Simulation summary

At the Stillinger-Weber (force field) level, Cd6S2Se3Te in Cm (+1.6% biaxial strain in the (001) plane) shows a volume per atom of 28 Å³/atom.
At the DFT (PBEsol) level, SrZrWO6 in P312, #149 shows a volume per atom of 14 Å³/atom.
At the SevenNet-0 (machine-learned potential) level, CoPd5 in P-6m2 (+0.8% biaxial strain in the (0001) plane) shows an E(ε) − E(0) of 1.687 meV atom⁻¹ and a mean in-plane stress σ_∥ (positive = tensile) of 2.204 GPa.
According to r2SCAN meta-GGA, La2Al3LuO9 in P3m1 has a volume per atom of 12 Å³/atom.